Simulation summary

rMS-RPBEl run on ZrIrAs in P-6m2, (11-20) slab, 10.8 Å thick finished: electronic density of states near the Fermi level (within about 0.2 eV) = 0.475 states/eV per atom
HSE12 run on Ta9Nb2 in C2/m, (110) slab, 8.9 Å thick finished: electronic density of states near the Fermi level (within about 0.2 eV) = 0.773 states/eV per atom